short-circuited Cr(001)/PbZr0.5Ti0.5O3(001)/Cr(001) capacitor with a tetragonal P4mm film, 17 cation planes thick, ending in (Zr,Ti)O2, ordered alloy, bcc Cr strained to fit the film, abrupt single-domain model / spin-polarized r2SCAN+rVV10 on geometries relaxed without spin (remark: the same calculation in r2SCAN+rVV10 missed its lab check; carriers spilled into the film in r2SCAN+rVV10, so barriers and fields reflect a pinned band edge, not the interface; includes any change in the interface's bonding) / electron barrier change ΔΦn upon polarization switching (away from the electrode minus toward it) 0.87 eV